DFT results

Calculations on Ru diffusion in bulk fcc Rh with GGA-PBEsol (remark: the same calculation in r2SCAN missed its lab check) yield an energy of the substitutional Ru above the most stable state of Ru there of 0.00 eV.